Formula	System	Functional	Remark	Passivation energy with atoms taken from or released to H<sub>2</sub> and O<sub>2</sub> molecules, E<sub>F</sub> at mid-gap of Si (negative exothermic) [eV]	Passivation reaction energy (negative if exothermic) from H2O (Fermi level at mid-gap of Si) [eV]
O vacancy with added H and OH near the interface of SiO2 on Si(001) (model 3)	5.6 Å into the amorphous SiO2 from interface 1	HISS	one site in one model; a lower structure may be missing; not checked against measurements	-5.41	-2.65